Simulation summary

one Zn adatom on free-standing 1L 1H-MoS₂ with one substitutional Nb (Nb_Mo) / RPBE on r2SCAN+rVV10 geometries (remark: the same calculation in r2SCAN+rVV10 missed its lab check) / E_ads at the most favorable site, referenced to the isolated atom, positive for binding 0.12 eV / ΔETS for atom permeation, referenced to the gas-phase atom 5.41 eV / energy at the most stable site relative to an adatom on the pristine sheet -0.28 eV / transition-state energy of through-layer migration, adatom on the pristine layer as reference 5.26 eV
Ru adatom on suspended graphene with a double vacancy in which 4 of the edge carbons are substituted by N / rev-vdW-DF2 on r2SCAN+rVV10 geometries (remark: the same calculation in r2SCAN+rVV10 missed its lab check) / E_ads at the most favorable site, referenced to the isolated atom, positive for binding 7.29 eV / ΔETS for atom permeation, referenced to the gas-phase atom -7.20 eV / energy at the most stable site relative to an adatom on the pristine sheet -5.47 eV / transition-state energy of through-layer migration, adatom on the pristine layer as reference -5.38 eV
one O atom on defective freestanding ML h-BN (single V_B) / RPBE-D3(0) on r2SCAN+rVV10 geometries (remark: barely checked against measurements) / binding energy Eb at the lowest-energy site (with respect to the isolated atom, positive for binding) 5.19 eV / energy relative to ½ O2 (at its deepest site) -2.31 eV / energy relative to an adatom on the pristine sheet (at its deepest site) -3.59 eV
Ru (space group P6₃/mmc), interstitial C-C pair, supercell: 96 sites, separation: 2.45 Å, shared host neighbors: 3, Ru neighbors of each C: 6 / r²SCAN (remark: not checked against measurements; may not be converged with the cell's size) / binding energy of the complex (positive if association is favoured) -0.489 eV
one Bi atom on free-standing pristine monolayer 1H-MoSe2 / r2SCAN+rVV10 (remark: this method missed its lab check) / E_ads at the most favorable site, referenced to the isolated atom, positive for binding 0.33 eV / ΔETS for atom permeation, referenced to the gas-phase atom 5.47 eV / E_f at the lowest-energy site (μ_Bi = bulk Bi) 2.22 eV / E_f of the penetration transition state (μ_Bi = bulk Bi) 8.01 eV
Re single atom on freestanding graphene with a one-hexagon pore whose 6 edge atoms are singly passivated by F / HSE06+rVV10 on r2SCAN+rVV10 geometries (remark: the same calculation in r2SCAN+rVV10 missed its lab check; a second code binds it more weakly; a lower state that displaces an atom of the sheet isn't counted) / E_ads at the most favorable site, referenced to the isolated atom, positive for binding 0.57 eV
Al2 Cu1 (space group I4/mcm), interstitial C-C pair, modelled in a 96-site supercell of the θ phase / PBEsol on rescaled r2SCAN geometries (remark: not checked against measurements) / Eb of the most stable configuration found (Eb > 0 for attraction) 0.507 eV
one Ag atom on free-standing monolayer 1H-MoSe2 with two neighbouring empty Se columns / HSE06+rVV10 on r2SCAN+rVV10 geometries (remark: the same calculation in r2SCAN+rVV10 missed its lab check) / E_ads at the most favorable site, referenced to the isolated atom, positive for binding 2.51 eV / ΔETS for atom permeation, referenced to the gas-phase atom -1.53 eV / energy at the most stable site relative to an adatom on the pristine sheet -1.77 eV / transition-state energy of through-layer migration, adatom on the pristine layer as reference -0.79 eV
one Fe atom on free-standing monolayer 1T-PtS2 with one S vacancy in the upper face / r2SCAN+rVV10 (remark: this method missed its lab check; a lower state that displaces an atom of the sheet isn't counted) / E_ads at the most favorable site, referenced to the isolated atom, positive for binding 4.24 eV / E_f at the lowest-energy site (μ_Fe = bulk Fe) 0.65 eV / energy at the most stable site relative to an adatom on the pristine sheet -1.84 eV
one Mg atom on free-standing monolayer h-BN with a single B vacancy / rev-vdW-DF2 on r2SCAN+rVV10 geometries (remark: the same calculation in r2SCAN+rVV10 missed its lab check) / E_ads at the most favorable site, referenced to the isolated atom, positive for binding 5.96 eV / ΔETS for atom permeation, referenced to the gas-phase atom -4.69 eV / energy at the most stable site relative to an adatom on the pristine sheet -5.81 eV / transition-state energy of through-layer migration, adatom on the pristine layer as reference -4.54 eV
In adatom on free-standing graphene with a 21.8° tilt grain boundary of pentagon-heptagon pairs / r2SCAN+rVV10 (remark: this method missed its lab check) / E_ads at the most favorable site, referenced to the isolated atom, positive for binding 1.52 eV / ΔETS for atom permeation, referenced to the gas-phase atom 7.44 eV / E_f at the lowest-energy site (μ_In = bulk In) 1.12 eV / E_f of the penetration transition state (μ_In = bulk In) 10.08 eV / energy at the most stable site relative to an adatom on the pristine sheet -0.58 eV / transition-state energy of through-layer migration, adatom on the pristine layer as reference 8.38 eV
single In atom on freestanding monolayer h-BN with a single B vacancy whose 3 rim atoms are exchanged for O / rev-vdW-DF2 on r2SCAN+rVV10 geometries (remark: the same calculation in r2SCAN+rVV10 missed its lab check) / E_ads at the most favorable site, referenced to the isolated atom, positive for binding 0.42 eV / ΔETS for atom permeation, referenced to the gas-phase atom 4.46 eV / energy at the most stable site relative to an adatom on the pristine sheet -0.13 eV / transition-state energy of through-layer migration, adatom on the pristine layer as reference 4.75 eV
one Fe atom on suspended single-layer 1T-SnS₂ with a closest-spaced pair of V_S, one per face / rev-vdW-DF2 on r2SCAN+rVV10 geometries (remark: the same calculation in r2SCAN+rVV10 missed its lab check; a lower state that displaces an atom of the sheet isn't counted) / E_ads at the most favorable site, referenced to the isolated atom, positive for binding 4.41 eV / energy at the most stable site relative to an adatom on the pristine sheet -0.53 eV
one Li atom on free-standing monolayer 1H-TaS2 with one Ta vacancy / rev-vdW-DF2 (remark: the same calculation in r2SCAN+rVV10 missed its lab check) / E_ads at the most favorable site, referenced to the isolated atom, positive for binding 4.03 eV / ΔETS for atom permeation, referenced to the gas-phase atom -3.42 eV / E_f at the lowest-energy site (μ_Li = bulk Li) -2.46 eV / E_f of the penetration transition state (μ_Li = bulk Li) -1.86 eV / energy at the most stable site relative to an adatom on the pristine sheet -0.44 eV / transition-state energy of through-layer migration, adatom on the pristine layer as reference 0.17 eV
one V atom on free-standing monolayer 1H-MoS2 with one S vacancy in the upper face / HSE06+rVV10 on r2SCAN+rVV10 geometries (remark: the same calculation in r2SCAN+rVV10 missed its lab check) / E_ads at the most favorable site, referenced to the isolated atom, positive for binding 4.08 eV / ΔETS for atom permeation, referenced to the gas-phase atom -0.37 eV / energy at the most stable site relative to an adatom on the pristine sheet -2.07 eV / transition-state energy of through-layer migration, adatom on the pristine layer as reference 1.64 eV
Al adatom on freestanding 1H-MoS₂ (monolayer, ε = 6% biaxial tension) with one S vacancy on each side, nearest to each other / r2SCAN+rVV10 (remark: this method missed its lab check) / E_ads at the most favorable site, referenced to the isolated atom, positive for binding 4.49 eV / ΔETS for atom permeation, referenced to the gas-phase atom -3.85 eV / E_f at the lowest-energy site (μ_Al = bulk Al) -0.76 eV / E_f of the penetration transition state (μ_Al = bulk Al) -0.12 eV / energy at the most stable site relative to an adatom on the pristine sheet -2.03 eV / transition-state energy of through-layer migration, adatom on the pristine layer as reference -1.38 eV
one Cs atom on free-standing graphene with a six-atom hole (one ring) whose 6 rim atoms are replaced by O / HSE06+rVV10 on r2SCAN+rVV10 geometries (remark: the same calculation in r2SCAN+rVV10 missed its lab check) / E_ads at the most favorable site, referenced to the isolated atom, positive for binding 2.24 eV / ΔETS for atom permeation, referenced to the gas-phase atom -1.99 eV / energy at the most stable site relative to an adatom on the pristine sheet -0.59 eV / transition-state energy of through-layer migration, adatom on the pristine layer as reference -0.34 eV
Cr/1H-NbS₂ monolayer with one upper-face S monovacancy (one Cr atom, no substrate) / RPBE on rev-vdW-DF2 geometries (remark: the same calculation in r2SCAN+rVV10 missed its lab check) / E_ads at the most favorable site, referenced to the isolated atom, positive for binding 2.91 eV / ΔETS for atom permeation, referenced to the gas-phase atom -0.96 eV / energy at the most stable site relative to an adatom on the pristine sheet 0.37 eV / transition-state energy of through-layer migration, adatom on the pristine layer as reference 2.31 eV
lone antimony atom on a free-standing one-layer InSe membrane with one missing Se atom in the top face / r2SCAN+rVV10 (remark: this method missed its lab check; may not be converged) / E_ads at the most favorable site, referenced to the isolated atom, positive for binding 3.01 eV / ΔETS for atom permeation, referenced to the gas-phase atom 0.23 eV / E_f at the lowest-energy site (μ_Sb = bulk Sb) -0.22 eV / E_f of the penetration transition state (μ_Sb = bulk Sb) 3.02 eV / energy at the most stable site relative to an adatom on the pristine sheet -2.78 eV / transition-state energy of through-layer migration, adatom on the pristine layer as reference 0.47 eV
single Au atom on free-standing monolayer 1H-MoS₂ with a V_MoS3 vacancy complex (one Mo and three neighbouring S, cut from the upper face) / HSE06+rVV10 on r2SCAN+rVV10 geometries (remark: the same calculation in r2SCAN+rVV10 missed its lab check) / E_ads at the most favorable site, referenced to the isolated atom, positive for binding 3.46 eV / ΔETS for atom permeation, referenced to the gas-phase atom -2.80 eV / energy at the most stable site relative to an adatom on the pristine sheet -2.66 eV / transition-state energy of through-layer migration, adatom on the pristine layer as reference -2.00 eV
one Mo atom on free-standing monolayer h-BN with a six-atom hole (one ring) whose 6 rim atoms each carry one H / rev-vdW-DF2 on r2SCAN+rVV10 geometries (remark: the same calculation in r2SCAN+rVV10 missed its lab check; a lower state that displaces an atom of the sheet isn't counted) / E_ads at the most favorable site, referenced to the isolated atom, positive for binding 0.33 eV / energy at the most stable site relative to an adatom on the pristine sheet -0.07 eV
single Ti atom on free-standing graphene with a C monovacancy whose 3 edge atoms are substituted by N / HSE06+rVV10 on r2SCAN+rVV10 geometries (remark: the same calculation in r2SCAN+rVV10 missed its lab check) / E_ads at the most favorable site, referenced to the isolated atom, positive for binding 5.88 eV / ΔETS for atom permeation, referenced to the gas-phase atom -3.45 eV / energy at the most stable site relative to an adatom on the pristine sheet -4.54 eV / transition-state energy of through-layer migration, adatom on the pristine layer as reference -2.11 eV
single Bi atom on free-standing monolayer 1H-WSe₂ with one Se of the top layer substituted by O / rev-vdW-DF2 on r2SCAN+rVV10 geometries (remark: the same calculation in r2SCAN+rVV10 missed its lab check) / E_ads at the most favorable site, referenced to the isolated atom, positive for binding 0.47 eV / ΔETS for atom permeation, referenced to the gas-phase atom 5.42 eV / energy at the most stable site relative to an adatom on the pristine sheet -0.14 eV / transition-state energy of through-layer migration, adatom on the pristine layer as reference 5.75 eV
Ag (space group Fm3̄m), In-Pd complex formed by replacing two Ag atoms with one In and one Pd, 108-atom host supercell / PBEsol on rescaled r2SCAN geometries (remark: the same calculation in r2SCAN missed its lab check on indium's pairs in Cu and Ag) / Eb of the most stable configuration found (Eb > 0 for attraction) 0.111 eV
one K atom on unsupported perfect graphene / rev-vdW-DF2 on r2SCAN+rVV10 geometries (remark: the same calculation in r2SCAN+rVV10 missed its lab check) / E_ads at the most favorable site, referenced to the isolated atom, positive for binding 1.25 eV / ΔETS for atom permeation, referenced to the gas-phase atom 14.34 eV
one Mg atom on free-standing graphene with a six-atom hole (one ring) whose 6 rim atoms are replaced by O / HSE06+rVV10 on r2SCAN+rVV10 geometries (remark: the same calculation in r2SCAN+rVV10 missed its lab check) / E_ads at the most favorable site, referenced to the isolated atom, positive for binding 0.20 eV / ΔETS for atom permeation, referenced to the gas-phase atom 0.22 eV / energy at the most stable site relative to an adatom on the pristine sheet -0.03 eV / transition-state energy of through-layer migration, adatom on the pristine layer as reference 0.39 eV
K adatom on free-standing 1H-MoS₂ monolayer with a θ = 21.8° 5-7 tilt GB featuring S-S bonds / HSE06+rVV10 on r2SCAN+rVV10 geometries (remark: the same calculation in r2SCAN+rVV10 missed its lab check) / E_ads at the most favorable site, referenced to the isolated atom, positive for binding 3.22 eV / ΔETS for atom permeation, referenced to the gas-phase atom 3.61 eV / energy at the most stable site relative to an adatom on the pristine sheet -1.30 eV / transition-state energy of through-layer migration, adatom on the pristine layer as reference 5.53 eV
one Mo atom on free-standing pristine monolayer 1H-MoS₂, at 4% biaxial tension / RPBE on r2SCAN+rVV10 geometries (remark: the same calculation in r2SCAN+rVV10 missed its lab check) / E_ads at the most favorable site, referenced to the isolated atom, positive for binding 2.68 eV
Cu (space group Fm3̄m), interstitial H paired with interstitial O, 108-site supercell, H–O distance 2.64 Å, 2 shared host neighbors, H coordinated by 6 Cu and O by 6 Cu / PBEsol on rescaled r2SCAN geometries (remark: not checked against measurements) / binding energy of the complex (positive if association is favoured) 0.027 eV
one Fe atom on a free-standing trigonal-prismatic (1H) WSe₂ monolayer with two adjacent Se top-bottom pairs missing / HSE06+rVV10 on r2SCAN+rVV10 geometries (remark: the same calculation in r2SCAN+rVV10 missed its lab check) / E_ads at the most favorable site, referenced to the isolated atom, positive for binding 3.71 eV / ΔETS for atom permeation, referenced to the gas-phase atom -2.09 eV / energy at the most stable site relative to an adatom on the pristine sheet -3.36 eV / transition-state energy of through-layer migration, adatom on the pristine layer as reference -1.74 eV
one Ta atom on free-standing pristine monolayer h-BN / HSE06+rVV10 on r2SCAN+rVV10 geometries (remark: the same calculation in r2SCAN+rVV10 missed its lab check) / E_ads at the most favorable site, referenced to the isolated atom, positive for binding 0.68 eV / ΔETS for atom permeation, referenced to the gas-phase atom 3.41 eV
single Cd atom on free-standing graphene with a one-ring six-atom hole / rev-vdW-DF2 on r2SCAN+rVV10 geometries (remark: the same calculation in r2SCAN+rVV10 missed its lab check) / E_ads at the most favorable site, referenced to the isolated atom, positive for binding 3.45 eV / energy at the most stable site relative to an adatom on the pristine sheet -3.31 eV